At the DFT-r2SCAN level, BaSrCu₂Ge₄ in C2/m ((2+2) SL) shows an average distance between Ba and its 15 nearest neighbours of 3.426 Å and an average distance between Sr and its 15 nearest neighbours of 3.397 Å.